{"compound": "F_O in low-density a-InGaZnO4 (5.24 g/cm³)", "method": "HSE06", "remark": "a learned potential made the glass; not checked against measurements; a lower hop is often missed; one hop doesn't show how mobile it is", "σ_site of the lowest single-jump barrier for F migration, charge +1 [eV]": 0.71}
{"compound": "hydrogen interstitial (H_i) in amorphous In-Ti oxide with In:Ti = 5:1", "method": "HSE06 (relaxed in HSE06)", "remark": "a learned potential made the glass; not checked against measurements; in r2SCAN it would probably ionise first at some sites", "standard deviation over sites of the lowest single-hop migration barrier for H moving between metal atoms, charge state -1 [eV]": 0.32}
{"compound": "oxygen interstitial (O_i) in amorphous Ga-Zn oxide with Ga:Zn = 1:2", "method": "HSE06 (relaxed in HSE06)", "remark": "a learned potential made the glass; not checked against measurements; it may sooner change its charge at some sites; a lower hop is often missed", "standard deviation over sites of the lowest single-hop barrier (charge -2, the spare oxide ion moves on) [eV]": 0.35}
{"compound": "Cl_O in amorphous In-Ga-Zn-O (In:Ga:Zn = 4:2:3)", "method": "r2SCAN", "remark": "a learned potential made the glass; not checked against measurements; a lower hop is often missed; one hop doesn't show how mobile it is", "σ_site of the lowest single-jump barrier for Cl migration, charge +1 [eV]": 0.52}